First-principles data

TaPtSe$_{3}$Te (Cm), +2% biaxial strain in the (100) plane, other dimensions held by r2SCAN+D3(BJ) => mean distance to the nearest neighbour 2.551 Å, shortest distance from Ta to its first shell of neighbours 2.450 Å, longest distance from Ta to its first shell of neighbours 3.181 Å
TiS$_{2}$O$_{6}$ (P-3m1) by optB88-vdW => volume 13 Å³/atom